First-principles data

Calculations on a vacancy of Cd next to interstitial H in zinc-blende CdTe [F-43m] (charge -1) with DFT (r2SCAN) (remark: such values missed their lab check, which had only other elements) yield an initial-state Te 3d binding-energy shift from the perfect crystal (one atom 2.4 Å from the defect's centre) of 0.38 eV, an initial-state Te 3d binding-energy shift from the perfect crystal (mean over 3 atoms 2.9 Å from the defect's centre) of -0.71 eV, an initial-state Cd 3d binding-energy shift from the perfect crystal (mean over 3 atoms 4.2 Å from the defect's centre) of -0.08 eV, an initial-state Cd 3d binding-energy shift from the perfect crystal (mean over 5 atoms 4.6 Å from the defect's centre) of -0.37 eV and an initial-state Cd 3d binding-energy shift from the perfect crystal (mean over 3 atoms 5.1 Å from the defect's centre) of -0.40 eV.